SiO2 on the polar planes of SiC (4H polytype, model 4), C atom (bonded to 1 C at 1.52 Å and 3 Si at 1.95 to 2.01 Å; 1.5 Å from the defect's centre; 1.3 Å into the 4H-SiC from the interface at the Si face (0001) of 4H-SiC) at a C dangling bond (backed by three C, a C on a Si site of the top layer) (charge +1; 1.2 Å into the 4H-SiC from the interface at the Si face (0001) of 4H-SiC) in a stack / HSE06 ΔSCF (remark: atoms' shifts narrowly missed their lab check; one small model of the interface) / core-level C 1s binding-energy shift (relative to the mean line inside the 4H-SiC without the defect) 1.76 eV
tetragonal (P42/nmc) HfO2 with Ga on 18.8% of the cation sites and compensating vacancies on 4.69% of the O sites, stress-free, one quasi-random Hf26Ga6O61 cell / HSE06 on r2SCAN+rVV10 geometries (remark: not checked against measurements; the tetragonal cell is distorted, and is tetragonal only on average) / highest filled level relative to the polar Pca21 phase's (aligned at the anions) -0.08 eV / lowest empty level relative to the polar Pca21 phase's (aligned at the anions) 0.22 eV
Si + As system (two neutral atoms in free space), state: lowest found, energy reference: free atoms / scalar-relativistic ωB97M-V (remark: not checked against measurements) / interaction energy (1.8 Å apart) -1.849 eV / interaction energy (2 Å apart) -3.077 eV
quartz (silica) in P3_221, F–B complex (F_i–B_Si), charge -1, spin 1/2, about C1 symmetry, nucleus: Si with 1 F at 1.64 Å and 4 O at 1.64 to 1.85 Å, 1.66 Å from the atom with the most spin / r2SCAN on HSE06 geometries (remark: the isotropic part lacks core polarization) / isotropic ²⁹Si hyperfine coupling a 49.6 MHz / axial ²⁹Si hyperfine coupling b (A∥ = a + 2b) -2.03 MHz
silicon (100)-(2×1) with a single hydrogen on each dimer atom, etch step (*Si)2(*SiH)SiF + HF(g) + HF(g) → (*Si)(*SiH)SiF2 + *SiH + HF(g) (HF breaking the Si-Si back bond, with a second HF as the proton's relay), in-plane supercell area: 1.18 nm2 / RPBE//r2SCAN+rVV10 (remark: not checked against measurements) / co-adsorption energy of both molecules before reaction (negative if bound) -0.21 eV / reaction energy (from the separated reactants to the separated products) -0.33 eV / reaction energy (from the separated reactants to the adsorbed products, before desorption) -0.35 eV / desorption energy of the gaseous product 0.02 eV
ruthenium aluminide (RuAl) in Pm-3m, O at a vacancy trap on the Ru sublattice, 2 Al and 3 Ru around the oxygen atom / r²SCAN (remark: not checked against measurements) / binding energy of interstitial O to the vacancy (positive if they attract, without zero-point energy) 0.98 eV / binding energy of interstitial O to the vacancy (positive if they attract, with zero-point energy) 0.97 eV
second transition state in the aqueous cleavage of the Ge-Ge bond of GeH(GeH3)(SiH3)-GeH3 (a cluster model of SiGe) by F⁻, 3 further explicit waters, etchant at 1 mol/L, direct path with no adduct; at this point: Ge-O forms and H transfer / ωB97M-V/SMD//B3LYP-D4 / intrinsic atomic orbital charge on the central Ge 0.54 e / intrinsic atomic orbital charge on the leaving Ge -0.11 e / Ge-O Wiberg bond order (forming bond) 0.36
gaseous SnF2Cl2, name: dichlorodifluorotin / ωB97M-V//ωB97X-D3(BJ) / change in the cation's energy on relaxing from the neutral's geometry -0.78 eV / change in the anion's energy on relaxing from the neutral's geometry -1.23 eV
XeF2 adsorbed on hydroxylated α-Al2O3(0001), with 15.3 bridging OH per nm², coverage 0.73 per nm², intact / r2SCAN+rVV10 (remark: not checked against measurements) / adsorption energy (negative if bound) -0.56 eV
gaseous Si(CH2SiMe3)Cl3, name: trichloro(trimethylsilylmethyl)silane / ωB97M-V//ωB97X-D3(BJ) / Cl 3p share of the extra electron's orbital in the relaxed anion 35 % / Si 3p share of the extra electron's orbital in the relaxed anion 30 % / Si 3s share of the extra electron's orbital in the relaxed anion 25 % / share of the extra electron's orbital in the relaxed anion that lies outside the free atoms' occupied shells 5 % / root-mean-square radius of the extra electron's orbital in the relaxed anion 2.1 Å
MFM capacitor at 0 V (ferroelectric: tetragonal P4mm PbTiO3 (001), both electrodes: Pt (001)), 17 cation planes thick, ending in TiO2, fcc Pt strained to fit the film, abrupt single-domain model, with Hf in place of all the outermost cations at its top interface, polarized toward the top interface / PBEsol on r2SCAN+rVV10 geometries (remark: not checked against measurements; a band edge may be pinned at the Fermi level) / out-of-plane electric field in the film (negative if it opposes the polarization) 1.6 MV/cm
TS2 for Ge–Si bond cleavage in Ge(SiH3)2F-SiH3 (SiGe cluster model) by aqueous OH⁻, 3 further explicit waters, etchant at 1 mol/L, associative path; at this point: Ge-Si breaks / ωB97M-V/SMD//B3LYP-D4 / Ge-Si Wiberg bond order (bond to the leaving group) 0.29 / intrinsic atomic orbital charge on the central Ge 0.82 e / intrinsic atomic orbital charge on the leaving Si -0.17 e
amorphous-phase HfF4, reaction Hf* + F* + Sn(acac)2(g) → Hf(acac)* + SnF(acac)(g) at a top Hf atom (originally bonded to 6 F), in-plane supercell area: 1.39 nm2 / RPBE//r2SCAN+rVV10 (remark: not checked against measurements; one site of one small amorphous model) / reaction energy of the ligand's uptake -0.76 eV
clean Cu(111) surface, etch step CF4(g) → CF3 (on 1 Cu) + F (on 3 Cu) (CF4 breaking its C-F bond), in-plane supercell area: 0.88 nm2 / r2SCAN+rVV10 (remark: not checked against measurements) / adsorption energy before reaction (negative if bound) -0.20 eV / reaction energy (from the separated reactants to the product) -0.16 eV
Ga2O3 (amorphous), Ga atom (bonded to 4 O; 3.51 Å from the defect) at an O vacancy (charge +2; the missing O was bonded to 4 Ga; nearest metals Ga at 1.9 Å, Ga at 2.1 Å, Ga at 2.4 Å, Ga at 2.6 Å and Ga at 3.1 Å) / r²SCAN (remark: such values missed their lab check; a learned potential made the glass) / quadrupole coupling C_Q of ⁷¹Ga -15.9 MHz / field-gradient asymmetry η 0.83
a-GaZnO (Ga:Zn = 2:1), O atom (bonded to 3 Ga; 3.60 Å from the defect) at interstitial H (charge +1; as a hydroxyl; nearest metals Ga at 2.2 Å, Ga at 2.3 Å, Ga at 2.6 Å, Ga at 2.8 Å and Ga at 3.4 Å) / LAK on r2SCAN geometries (remark: such values missed their lab check; a learned potential made the glass) / quadrupole coupling C_Q of ¹⁷O 4.36 MHz